Simulation summary

| compound | system | theory | remark | result |
|---|---|---|---|---|
| sulfur–chlorine neutral-atom pair in isolation | pair energy minus the sum of the isolated-atom energies, lowest state found | scalar-relativistic ωB97M-V | not checked against measurements | pair potential V(r) at r = 1.6 Å -0.149 eV; pair potential V(r) at r = 1.8 Å -2.621 eV |
| tellurium–xenon neutral-atom pair in isolation | pair energy minus the sum of the isolated-atom energies, lowest state found | scalar-relativistic ωB97M-V | not checked against measurements | pair potential V(r) at r = 0.35 Å 10052.1 eV; pair potential V(r) at r = 0.4 Å 7054.0 eV; pair potential V(r) at r = 0.45 Å 5070.2 eV; pair potential V(r) at r = 0.5 Å 3745.5 eV; pair potential V(r) at r = 0.6 Å 2096.0 eV; pair potential V(r) at r = 0.7 Å 1256.5 eV |
| iron–lutetium neutral-atom pair in isolation | pair energy minus the sum of the isolated-atom energies, lowest state found | scalar-relativistic MP2 | not checked against measurements; less sure, as one determinant describes the pair poorly; far from CCSD(T), as second order isn't enough | pair potential V(r) at r = 1.4 Å 8.099 eV; pair potential V(r) at r = 1.5 Å 3.244 eV; pair potential V(r) at r = 1.6 Å 2.394 eV; pair potential V(r) at r = 2 Å 1.352 eV |
| tellurium–iridium neutral-atom pair in isolation | pair energy minus the sum of the isolated-atom energies, lowest state found | scalar-relativistic r2SCAN | not checked against measurements | pair potential V(r) at r = 0.4 Å 8605.8 eV; pair potential V(r) at r = 0.45 Å 5982.7 eV; pair potential V(r) at r = 0.5 Å 4305.2 eV; pair potential V(r) at r = 0.6 Å 2392.0 eV; pair potential V(r) at r = 0.7 Å 1377.9 eV; pair potential V(r) at r = 0.8 Å 816.3 eV |
| an isolated pair of neutral Al and Ti atoms | lowest electronic state found, relative to the separate atoms | scalar-relativistic ωB97M-V | not checked against measurements | pair potential V(r) at r = 0.15 Å 10033.8 eV; pair potential V(r) at r = 0.2 Å 5739.3 eV; pair potential V(r) at r = 0.25 Å 3618.5 eV; pair potential V(r) at r = 0.3 Å 2472.8 eV; pair potential V(r) at r = 0.35 Å 1731.2 eV; pair potential V(r) at r = 0.4 Å 1211.1 eV |
| an isolated pair of neutral Al and Ru atoms | lowest electronic state found, relative to the separate atoms | scalar-relativistic Hartree-Fock | not checked against measurements | pair potential V(r) at r = 1.1 Å 63.38 eV; pair potential V(r) at r = 1.2 Å 41.08 eV; pair potential V(r) at r = 1.3 Å 26.74 eV; pair potential V(r) at r = 1.4 Å 17.33 eV; pair potential V(r) at r = 1.5 Å 11.31 eV; pair potential V(r) at r = 1.6 Å 7.254 eV |
| manganese–barium neutral-atom pair in isolation | pair energy minus the sum of the isolated-atom energies, lowest state found | scalar-relativistic CCSD(T) | not checked against measurements | pair potential V(r) at r = 0.4 Å 4083.3 eV; pair potential V(r) at r = 0.45 Å 2919.9 eV; pair potential V(r) at r = 0.5 Å 2086.9 eV; pair potential V(r) at r = 0.6 Å 1126.0 eV; pair potential V(r) at r = 0.7 Å 661.6 eV; pair potential V(r) at r = 0.8 Å 409.1 eV |
| zirconium–tellurium neutral-atom pair in isolation | pair energy minus the sum of the isolated-atom energies, lowest state found | scalar-relativistic MP2 | not checked against measurements | pair potential V(r) at r = 0.9 Å 383.4 eV; pair potential V(r) at r = 1 Å 251.5 eV; pair potential V(r) at r = 1.1 Å 169.5 eV; pair potential V(r) at r = 1.2 Å 115.4 eV; pair potential V(r) at r = 1.3 Å 78.56 eV; pair potential V(r) at r = 1.5 Å 35.70 eV |
| an isolated pair of neutral Br and Nb atoms | lowest electronic state found, relative to the separate atoms | scalar-relativistic ωB97M-V | not checked against measurements | pair potential V(r) at r = 1.3 Å 51.54 eV; pair potential V(r) at r = 1.4 Å 32.79 eV; pair potential V(r) at r = 1.5 Å 20.30 eV; pair potential V(r) at r = 1.6 Å 11.91 eV; pair potential V(r) at r = 1.8 Å 2.520 eV; pair potential V(r) at r = 2 Å -1.617 eV |
| an isolated pair of neutral C and W atoms | lowest electronic state found, relative to the separate atoms | scalar-relativistic ωB97M-V | not checked against measurements | pair potential V(r) at r = 0.2 Å 7057.5 eV; pair potential V(r) at r = 0.25 Å 4297.7 eV; pair potential V(r) at r = 0.3 Å 2801.3 eV; pair potential V(r) at r = 0.35 Å 1890.9 eV; pair potential V(r) at r = 0.4 Å 1307.7 eV; pair potential V(r) at r = 0.45 Å 927.8 eV |
| carbon–lead neutral-atom pair in isolation | pair energy minus the sum of the isolated-atom energies, lowest state found | scalar-relativistic MP2 | not checked against measurements; lacks spin-orbit coupling, which matters here | pair potential V(r) at r = 1.4 Å 6.219 eV; pair potential V(r) at r = 1.5 Å 2.369 eV; pair potential V(r) at r = 1.6 Å 0.044 eV; pair potential V(r) at r = 1.8 Å -1.969 eV; pair potential V(r) at r = 2 Å -2.251 eV |
| rhodium–iridium neutral-atom pair in isolation | pair energy minus the sum of the isolated-atom energies, lowest state found | scalar-relativistic r2SCAN | not checked against measurements | pair potential V(r) at r = 0.4 Å 7805.4 eV; pair potential V(r) at r = 0.45 Å 5406.6 eV; pair potential V(r) at r = 0.5 Å 3835.3 eV; pair potential V(r) at r = 0.6 Å 2081.5 eV; pair potential V(r) at r = 0.7 Å 1193.6 eV; pair potential V(r) at r = 0.8 Å 693.5 eV |
| boron–aluminum neutral-atom pair in isolation | pair energy minus the sum of the isolated-atom energies, lowest state found | scalar-relativistic r2SCAN | not checked against measurements | pair potential V(r) at r = 0.07 Å 8517.0 eV; pair potential V(r) at r = 0.1 Å 5076.9 eV; pair potential V(r) at r = 0.125 Å 3567.5 eV; pair potential V(r) at r = 0.15 Å 2629.6 eV; pair potential V(r) at r = 0.2 Å 1591.4 eV; pair potential V(r) at r = 0.25 Å 1067.1 eV |
| an isolated pair of neutral Mg and Mo atoms | lowest electronic state found, relative to the separate atoms | scalar-relativistic LDA | not checked against measurements | pair potential V(r) at r = 1.8 Å 4.202 eV; pair potential V(r) at r = 2 Å 1.872 eV; pair potential V(r) at r = 2.2 Å 0.470 eV; pair potential V(r) at r = 2.4 Å -0.320 eV; pair potential V(r) at r = 2.6 Å -0.661 eV; pair potential V(r) at r = 2.8 Å -0.757 eV |
| an isolated pair of neutral Ru and Ir atoms | lowest electronic state found, relative to the separate atoms | scalar-relativistic ωB97M-V | not checked against measurements; lacks spin-orbit coupling, which matters here | pair potential V(r) at r = 1.1 Å 143.9 eV; pair potential V(r) at r = 1.2 Å 85.43 eV; pair potential V(r) at r = 1.3 Å 49.73 eV; pair potential V(r) at r = 1.4 Å 27.99 eV; pair potential V(r) at r = 1.5 Å 14.92 eV; pair potential V(r) at r = 1.6 Å 7.210 eV |
| an isolated pair of neutral Si and P atoms | lowest electronic state found, relative to the separate atoms | scalar-relativistic Hartree-Fock | not checked against measurements | pair potential V(r) at r = 1.5 Å 5.422 eV; pair potential V(r) at r = 1.6 Å 2.390 eV; pair potential V(r) at r = 1.8 Å -0.431 eV |